the reaction AlBrI2* → AlI2* + Br* on Al-terminated D023-ZrAl3(110) | r²SCAN+rVV10//rev-vdW-DF2 (remark: the same calculation in rev-vdW-DF2 missed its lab check) | intrinsic activation energy of the surface step, from the adsorbed reactant: 0.04 eV | transition-state energy referenced to the vapor-phase reactant: -2.62 eV